DFT results

r²SCAN+rVV10+SOC predicts that the neutral Sn_Pd defect in PdSnS [Pca21, #29] (24-atom supercell, referenced to the pure elements) has a formation energy of 1.99 eV.
r2SCAN meta-GGA predicts that a neutral Pd vacancy (site 3 of 3) in V3Pd5 [Cmmm] (32-atom cell) (remark: doubtful: the cells may be in different spin or electronic states, so their differences needn't come from the stated change) has a density of states within about 0.4 eV of the Fermi level of 0.925 states/eV per atom and a net spin moment of the cell of 20.47 μB.